DFT results

Y2Ga7 in No. 164 / DFT-r2SCAN / formation energy per atom -0.49 eV/atom
BaAs2P in C2/m / DFT-r2SCAN / formation energy per atom -0.78 eV/atom
AlSiCN in No. 156 / DFT-r2SCAN / formation energy per atom -0.93 eV/atom
Nb5Te4 in I4/m / DFT-r2SCAN / formation energy per atom -0.44 eV/atom
Ba4Cu2Sc2O9 in No. 69 / DFT-r2SCAN / formation energy per atom -2.70 eV/atom
B2 CaCd in Pm-3m / DFT-r2SCAN / formation energy per atom -0.37 eV/atom
ZrCoZn in No. 74 / DFT-r2SCAN / formation energy per atom -0.24 eV/atom
InGa2N3 in Cmc21 / DFT-r2SCAN / formation energy per atom -0.46 eV/atom
Rh2MoO6 in P42/mnm / DFT-r2SCAN / formation energy per atom -1.43 eV/atom
ZrNi2Si3 in No. 139 / DFT-r2SCAN / formation energy per atom -0.71 eV/atom
monoclinic NbTe2 in No. 12 / r²SCAN+rVV10 / formation energy per atom -0.55 eV/atom
CaSnF4 in No. 123 / DFT-r2SCAN / formation energy per atom -3.24 eV/atom
rock-salt BaO in Fm-3m / DFT-r2SCAN / formation energy per atom -2.76 eV/atom [experimental value: formation enthalpy -553.5 kJ/mol (NaCl type, 298 K)]
Ni4SnAs3 in Imm2 / DFT-r2SCAN / formation energy per atom -0.28 eV/atom
Mo2Si in No. 140 / DFT-r2SCAN / formation energy per atom -0.32 eV/atom
Ba3(AsO4)2 in No. 166 / DFT-r2SCAN / formation energy per atom -2.52 eV/atom [experimental value: formation enthalpy -3421.7 kJ/mol (298.15 K)]
ScZr in No. 187 / DFT-r2SCAN / formation energy per atom 0.03 eV/atom
Cu2SnTe3 in No. 44 / r²SCAN+rVV10 / formation energy per atom -0.15 eV/atom [experimental value: Cu2SnTe3 (phase not stated): formation enthalpy -118.7 kJ/mol (298 K, EMF)]
Th2Ge in No. 140 / DFT-r2SCAN / formation energy per atom -0.64 eV/atom
VPd2 in No. 71 / DFT-r2SCAN / formation energy per atom -0.32 eV/atom
Zr2Ag3 in P4/nmm / DFT-r2SCAN / formation energy per atom -0.08 eV/atom
rock-salt HfN / DFT-r2SCAN / formation energy per atom -1.88 eV/atom [experimental value: formation enthalpy -88.2 kcal/mol (B1, 298 K)]
YRh3Si2 in Imma / DFT-r2SCAN / formation energy per atom -1.13 eV/atom
calcium-ferrite-type CaGa2O4 in Pnma / DFT-r2SCAN / formation energy per atom -2.45 eV/atom